Calculated properties

When BiBr₂I in C2/m is calculated with r2SCAN+D3(BJ), the formation enthalpy is -0.95 eV atom⁻¹.